Calculated properties

SnPt4Sc5 [P4/mmm, No. 123], point defect Hf_Sc (site 3 of 3), 1 in 20
functional: DFT (r2SCAN)
length of lattice vector a: 3.281 Å
mean dopant–neighbour distance over the 13 closest atoms: 3.099 Å
lattice volume change on a per-atom basis: -0.009 %

Sb2Se3S [Cm, No. 8]
functional: r2SCAN+D4
calculated energy gap: 1.11 eV

Ta4Mo3Ir [Pmmm]
functional: rVV10
remark: doubtful: the average over energy may be far from the value at the Fermi level itself, and can even change the other way
DOS within ~0.4 eV of EF: 0.558 states/eV per atom

Li2YScSe4 [P2/m], Hf substituting for Sc, 1 in 4
functional: TM
remark: doubtful: it includes the strain energy of another functional's geometry
substitutional energy: 1.41 eV